First-principles data

## A15 V3Ga
DFT (r2SCAN) results
density of states within about 0.2 eV of the Fermi level: 1.227 states/eV per atom
spin polarisation near the Fermi level: -29.69 %

## rhombohedral molybdenum tin germanide Mo2SnGe (R3m)
DFT (r2SCAN) results
density of states within about 0.2 eV of the Fermi level: 0.750 states/eV per atom
mean Fermi velocity: 3.905 10⁵ m/s

## tetragonal Au3Mg4 intermetallic (I4/mmm), (110)-plane biaxial strain: +3.6%, cell clamped out of plane
rMS-RPBEl results
density of states within about 0.2 eV of the Fermi level: 0.321 states/eV per atom

## tetragonal U2W intermetallic (I4/mmm)
DFT (PBEsol) results
density of states within about 0.2 eV of the Fermi level: 2.238 states/eV per atom
mean Fermi velocity: 2.280 10⁵ m/s

## K2TiN2 (P-3m1)
hybrid DFT (HSE06) results
density of states within about 0.2 eV of the Fermi level: 0.352 states/eV per atom
elastic constant C11: 147.1 GPa
elastic constant C12: 45.59 GPa
elastic constant C13: 3.34 GPa
elastic constant C33: 30.82 GPa
elastic constant C44: -0.07 GPa

## HfTe2 (P63mc)
rSCAN results
density of states within about 0.2 eV of the Fermi level: 0.192 states/eV per atom

## hexagonal ScAgNiGa intermetallic (P-6m2)
DFT (r2SCAN) results
density of states within about 0.2 eV of the Fermi level: 0.490 states/eV per atom
energy relative to the P63mc structure: 6.56 meV/atom

## tetragonal ZrTi2W intermetallic (P4/mmm)
DFT (PBEsol) results
density of states within about 0.2 eV of the Fermi level: 1.545 states/eV per atom
mean Fermi velocity: 3.116 10⁵ m/s

## cubic titanium iridium germanide TiIr2Ge (Fm-3m)
DFT (PBEsol) results
density of states within about 0.2 eV of the Fermi level: 1.657 states/eV per atom
mean Fermi velocity: 2.032 10⁵ m/s

## tetragonal TiTa4Fe5 intermetallic (P4/mmm), +2.4% biaxial strain parallel to (001)
DFT (LDA) results
density of states within about 0.2 eV of the Fermi level: 0.898 states/eV per atom
spin polarisation near the Fermi level: 63.20 %
largest spin moment on one atom: 0.974 μB

## tetragonal Fe5Co2Pd intermetallic (I-4m2)
DFT (r2SCAN) results
remark: doubtful: the cells may differ in a second way, such as a distortion that only some of them made, so their differences needn't come from the stated change
density of states within about 0.2 eV of the Fermi level: 0.677 states/eV per atom
spin polarisation near the Fermi level: -64.47 %
largest spin moment on one atom: 2.945 μB

## tetragonal MgLa2CoAg intermetallic (P4/mmm)
WC results
density of states within about 0.2 eV of the Fermi level: 0.644 states/eV per atom

## monoclinic MnAu5 intermetallic (C2/m)
DFT (r2SCAN) results
density of states within about 0.2 eV of the Fermi level: 0.305 states/eV per atom
spin polarisation near the Fermi level: -13.43 %
largest spin moment on one atom: 4.286 μB

## cubic gold sulfide AuS (Fm-3m)
DFT (LDA) results
density of states within about 0.2 eV of the Fermi level: 0.431 states/eV per atom
mean Fermi velocity: 10.49 10⁵ m/s

## trigonal rhenium chloride ReCl6 (P-31m), +1% biaxial strain parallel to (0001)
DFT (LDA) results
density of states within about 0.2 eV of the Fermi level: 0.801 states/eV per atom
largest spin moment on one atom: 0.000 μB

## orthorhombic VWTiHf2N5 (Imm2)
DFT (r2SCAN) results
density of states within about 0.2 eV of the Fermi level: 0.442 states/eV per atom

## tetragonal yttrium palladium telluride YPd5Te (P4/mmm)
HSEsol results
density of states within about 0.2 eV of the Fermi level: 0.244 states/eV per atom

## tetragonal iron gallium germanide Fe6GaGe (P4/mmm)
DFT (PBEsol) results
density of states within about 0.2 eV of the Fermi level: 0.519 states/eV per atom
spin polarisation near the Fermi level: -61.09 %
shear modulus (Hill average): 83.54 GPa
Young's modulus (Hill average): 220.9 GPa
elastic constant C11: 262.4 GPa
elastic constant C12: 179.2 GPa

## TaWN2 (P-6m2)
DFT (r2SCAN) results
density of states within about 0.2 eV of the Fermi level: 0.417 states/eV per atom
mean Fermi velocity: 5.414 10⁵ m/s

## Pd2AuAgSn4 (P-3m1), on the lattice of Pd2AuCuSn4
LDA (VWN) results
density of states within about 0.2 eV of the Fermi level: 0.385 states/eV per atom

## monoclinic MoOBr2 (C2/m), +3.6% biaxial strain parallel to (100)
DFT (LDA) results
density of states within about 0.2 eV of the Fermi level: 0.406 states/eV per atom
energy relative to the unstrained cell: 44.82 meV/atom
mean in-plane stress, positive in tension: 9.204 GPa

## CrMnF6 (R-3)
r2SCAN+rVV10 results
density of states within about 0.2 eV of the Fermi level: 0.521 states/eV per atom
spin polarisation near the Fermi level: 100 %
largest spin moment on one atom: 3.481 μB

## LiMgPdSn-type CrFeCoGe, +1.6% biaxial strain parallel to (001)
r2SCAN+rVV10 results
remark: doubtful: the cells may be in different spin or electronic states, so their differences needn't come from the stated change
density of states within about 0.2 eV of the Fermi level: 0.483 states/eV per atom
mean in-plane stress, positive in tension: 0.823 GPa

## Sc2FeCo3 (R-3m), +1.6% biaxial strain in the (0001) plane, other dimensions held
hybrid DFT (HSE06) results
density of states within about 0.2 eV of the Fermi level: 0.346 states/eV per atom
spin polarisation near the Fermi level: -31.25 %
largest spin moment on one atom: 2.885 μB